We ran DFT (r2SCAN) on an interstitial silver atom in quartz (SiO2) [P3_221] (total magnetic moment 0 μB for q = +1 and 1 μB for q = 0) (remark: one charge is never the lowest (negative U); one vibration describes it poorly; such values missed their lab check) and found that its Huang–Rhys factor in charge state +1, starting from the geometry of charge state 0 is 150, its effective phonon energy at charge +1, +1/0 configuration coordinate is 13 meV, its effective phonon energy at charge 0, +1/0 configuration coordinate is 12 meV and its PL band width W(0 K) for hole capture by the 0 state is 0.56 eV.